Crystal & System & Functional & Kinetic energy of the F along the normal (at 43.19 fs) [eV] & Kinetic energy of the F along the normal (at 52.34 fs) [eV] \\
\hline
F-modified α-Al$_{2}$O$_{3}$(0001) (O → 2 F, 0.7 nm⁻², from the bare surface) & recoil ejection of F from the surface, individual trajectory of fluorine recoiling perpendicularly outward from 2.33 Å below the slab's highest atom, initial kinetic energy 14.97 eV, 3 F–Al bonds to the surface, 0 K, 1.37 nm² cell & r2SCAN molecular dynamics & 2.86 & 2.45 \\